Computed values

Crystal, Case, Functional, Remark, Result
missing O atom near the interface of a SiO2 film on Si(111), "2.2 Å into the amorphous SiO2 from interface 2, at a site bonded to 2 Si", DFT-HSE06, one site in one model; one charge is only metastable; its rebonding leaves an atom further out short of a bond; this method missed its lab check, "ε(+2/0) − E_VBM, Si -0.35 eV; EC − Et (+2/0, Si) 1.47 eV; (+2/0) charge transition level above the a-SiO2 VBM 3.27 eV; (+2/0) charge transition level below the CBM of amorphous SiO2 4.20 eV"
interstitial H near the interface of HfO2/SiO2 on Si(001) (model 2), "0.6 Å into the Si from interface 4, the lower (001) face of Si against SiO2, bonded to 1 O at charge +1, bonded to 1 Hf + 1 Si at charge -1", DFT-HSE06, one site in one model; its depth differs with its charge; this method missed its lab check, "ε(+1/-1) − E_VBM, Si 1.02 eV; EC − Et (+1/-1, Si) 0.10 eV; (+1/-1) charge transition level above the a-HfO2 VBM 3.76 eV; (+1/-1) charge transition level below the CBM of amorphous HfO2 1.79 eV; (+1/-1) charge transition level above the a-SiO2 VBM 4.74 eV; (+1/-1) charge transition level below the CBM of amorphous SiO2 2.74 eV"
missing O atom near the interface of a HfO2 film on Si(001), "6.5 Å into the amorphous HfO2 from interface 1, the upper (001) face of Si against HfO2", HISS, one site in one model; one charge is only metastable; the same calculation in HSE06 missed its lab check, "ε(+1/0) − E_VBM, Si 1.61 eV"
Si-site P complexed with H in the vicinity of the Si(001)–Si4O5N2 interface, 1.0 Å into the Si from interface 1, HISS, one site in one model; the same calculation in HSE06 missed its lab check, "ε(+2/0) − E_VBM, Si 0.27 eV"